First-principles data

We ran r2SCAN+rVV10 on the (211) B3AsP2 surface (space group Imm2) and found that its surface energy per unit area is 2.19 J/m².
When MgHfO3 (space group Pc) is calculated with r2SCAN, the magnetic moment is 0.00 Bohr magnetons per atom.